Crystal & Case & Method & Remark & Segregation energy of the most favorable segregation site, with respect to an interstitial site in bulk NiSi$_{2}$ (negative for binding) [eV] \\
\hline
H interstitial at the Σ11 (113)/[1$\bar{1}$0] symmetric tilt GB in NiSi$_{2}$ (fluorite structure) & A = 0.72 nm² per solute & RPBE & not checked against measurements & -1.11 \\